Q: What does r2SCAN+rVV10 give for CoMnMoO6 [P42nm]?
A: The spin polarisation of a current along its best direction is 0.0 %, the largest altermagnetic splitting is 0.00 eV, the mean altermagnetic splitting is 0.000 eV and the lead of the best altermagnetic order over the best other is -15.1 meV per magnetic atom.

Task: estimate the r2SCAN+rVV10 result for orthorhombic Mn5Cu8Sb [Cmmm].
Answer: formation energy 0.0 eV per atom